DFT results

rock-salt hafnium nitride (Fm-3m) was studied in BLYP, where its cell parameter a equals 4.596 angstrom. As measured, it has a = 4.51 Å (cubic, powder).